Formula  Symmetry  System  Functional  Calculated band gap [eV]
monoclinic Cu4ZnAl  C2/m, No. 12  biaxial ε∥ = +1.5%, (100) plane  DFT (PBEsol)  0.00